Task: estimate the ωB97M-V//ωB97X-D3(BJ) result for gaseous IrCp(CO)(PMe3) (name: carbonyl(cyclopentadienyl)(trimethylphosphine)iridium) (remark: the ion is at best metastable).
Answer: share of the attached electron's orbital in the relaxed anion not accounted for by the isolated atoms' occupied shells 8 % and excess-electron orbital RMS radius (optimised anion) 2.4 Å

Task: estimate the ωB97M-V//ωB97X-D3(BJ) result for gaseous RhCp(CO)(PH3) (name: carbonyl(cyclopentadienyl)(phosphine)rhodium).
Answer: share of the attached electron's orbital in the relaxed anion not accounted for by the isolated atoms' occupied shells 5 % and excess-electron orbital RMS radius (optimised anion) 2.3 Å

Task: estimate the ωB97M-V//ωB97X-D3(BJ) result for gaseous RhCp(CO)(PMe3) (name: carbonyl(cyclopentadienyl)(trimethylphosphine)rhodium) (remark: the ion is at best metastable).
Answer: share of the attached electron's orbital in the relaxed anion not accounted for by the isolated atoms' occupied shells 6 % and excess-electron orbital RMS radius (optimised anion) 2.3 Å

Q: What does ωB97M-V//ωB97X-D3(BJ) give for gaseous GaMe2(OH) (name: hydroxodimethylgallium) (remark: the ion is at best metastable)?
A: The share of the attached electron's orbital in the relaxed anion not accounted for by the isolated atoms' occupied shells is 16 % and the excess-electron orbital RMS radius (optimised anion) is 2.4 Å.